Task: estimate the r2SCAN result for the 119Sn Mössbauer spectrum of Sc4Ru2Sn5 (space group P2/m).
Answer: mean isomer shift δ with respect to CaSnO3 or SnO2 2.10 mm/s